Computed values

crystal; space group; system; method; remark; specific surface energy [J/m^2]
tetragonal HgTlCl; P4/nmm, #129; (100)-oriented surface, 10.9 Å thick; HSE12; doubtful: it includes the strain energy of another functional's geometry; 0.12
LaScTiIr2; I-4m2; (100) surface, 6.4 Å film; MACE-MPA-0 (machine-learned potential); -; 1.33
La2Pt2SbP; P3m1; (11-20) surface, 6.6 Å film; DFT (PBEsol); -; 1.16
monoclinic Ba3Ga4Si2; C2/m, #12; (110)-oriented surface, 16.2 Å thick; DFT (PBEsol); -; 0.88
hexagonal Ta2Ni3Zn; P63/mmc, #194; (10-10)-oriented surface, 12.6 Å thick; HSEsol; doubtful: it includes the strain energy of another functional's geometry; 2.82
monoclinic RuAsTe; P21/c, #14; (001)-oriented surface, 11.7 Å thick; DFT (LDA); doubtful: it includes the strain energy of another functional's geometry; 1.29
monoclinic Ir2O2F3; C2/c, #15; (001)-oriented surface, 8.1 Å thick; SevenNet-0 (machine-learned potential); -; 0.90
tetragonal Mg4CuZn; I422, #97; (100)-oriented surface, 6.5 Å thick; DFT (r2SCAN); -; 1.05
Pt2Ni; I4/mmm; (100) surface, 5.4 Å film; hybrid DFT (HSE06); doubtful: it includes the strain energy of another functional's geometry; 1.86
tetragonal RaCd2P2; I4/mmm, #139; (101)-oriented surface, 12.2 Å thick; sX-LDA; doubtful: it includes the strain energy of another functional's geometry; 0.70
tetragonal Ba2IrO4; I4/mmm, #139; (001)-oriented surface, 19.8 Å thick; DFT (PBEsol); -; 0.45
tetragonal Mo4BSi; P4/mcc, #124; (101)-oriented surface, 7.4 Å thick; PET-OMAD-S (machine-learned potential); -; 2.87